Calculated properties

delta-Al3Pd2, (11-20) slab, 8.4 Å thick film by optB88-vdW => calculated band gap 0.00 eV
Li2TlAsS4 in I-42m by TM (remark: doubtful) => hole eff. mass (directional harmonic avg.) 0.742 mₑ
wolframite-type VInO4 in P2/c by PBE0 => calculated widest gap in the density of states around EF 3.878 eV, calculated E_gap (HOMO-LUMO) 3.878 eV
MoZnO4 in C2/m, neutral V_Mo (site 2 of 2), supercell size: 24 atoms, reference: pure elements by PET-MAD-S 1.6 (machine-learned potential) => formation energy E_f 11.23 eV